Computed values

| Formula | Space group | System | Method | Remark | Result |
|---|---|---|---|---|---|
| La₅CuBi₃ | P6₃/mcm | - | r2SCAN+rVV10 | with spin-orbit coupling | formation energy ΔEcp relative to the most competing phases 34 meV/atom |
| orthorhombic perovskite CaTiO₃ | - | point defect Hᵢ | derived from HSE06, and from a hydrogen-like model (on r2SCAN's band mass), and from the study of a defect (r2SCAN, against HSE06's band edges) | - | ΔEf(H⁺) for EF at the donor level of hydrogen 2.19 eV |
| CrIrO₄ | I4₁md | - | r2SCAN | the magnetic order is undecided | magnetic moment per atom 0.19 Bohr magnetons per atom |
| (111̄)-oriented Sc₁₁InAl₁₂N₂₄ surface | Pm | - | r2SCAN | - | surface energy per unit area 1.85 J/m2 |
| Cd₄OS₃ | Pmn2₁ | - | HSE06 | - | calculated bandgap 1.80 eV |
| Li₆₀Ta₁₁VO₆₀ | C2/m | - | r2SCAN | - | calculated density 4.47 g/cm³; formation energy ΔEcp relative to the most competing phases 13 meV/atom; cohesion energy 5.20 eV/atom |
| ordered W₀.₈₇₅Mo₀.₁₂₅ | Im3̄m | - | PBEsol | - | calculated density 18.34 g/cm³; formation energy ΔEcp relative to the most competing phases 8 meV/atom; density of states at the Fermi level 0.43 per eV per atom |
| Ag24AuP7Te32 | P1 | - | r2SCAN+rVV10 | - | magnetic moment per atom 0.00 Bohr magnetons per atom |
| Ba₄Nb₂WO₁₂ | R3m | - | r2SCAN | - | magnetic moment per atom 0.00 Bohr magnetons per atom |
| Sr3TiVO7 | I4mm | - | r2SCAN+U (on a learned potential's structures, which DFT didn't relax again where its forces were small, with any size correction from that potential's own relaxations) | - | copper interstitial migration energy along the most favorable pathway 0.079 eV |
| GaAl26P27 | F-43m | (331) surface | r2SCAN | may be polar | surface energy per unit area 1.32 J/m2 |
| Hf₃GeO₈ | I4̄2m | - | r2SCAN+rVV10 | - | elongation ratio of the Wulff shape 1; flatness of the equilibrium crystal habit 1.11; Wulff area fraction of the main facet family 41 %; Wulff-shape surface energy Σγ_hkl A_hkl/ΣA_hkl 1.84 J/m2; formation energy of a 5 nm nanoparticle -3.219 eV/atom; degree of sphericity of the equilibrium crystal habit 0.955 |
| LaMgRh | Pnma | - | r2SCAN | - | bulk modulus K 71 GPa |
| (100)-oriented Sc₅ZrN₄ surface | C2/m | - | r2SCAN | - | adsorption energy of intact NH₃ (r²SCAN) -0.76 eV |
| Zn₁₆Ga₈AsO₁₆N₇ | Pm | - | B3LYP | - | calculated bandgap 2.07 eV |
| Cu₇RuV₈O₃₂ | P1 | - | r2SCAN+U+rVV10 | the magnetic order is undecided | maximum local moment m_max 0.73 μ_B; saturation magnetization 0.11 T; energy of the lowest non-ferromagnetic order relative to the ferromagnetic state 0.0 meV per magnetic atom |